Calculated properties

Crystal & Space group & System & Theory & Remark & ΔE$_{sub}$ [eV] \\
\hline
triclinic ordered In$_{0.875}$Al$_{0.125}$Sb & P1 & Pb-for-In substitution (PbIn) (site 7 of 7), 1 in 14 & DFT (PBEsol) & doubtful & 0.69 \\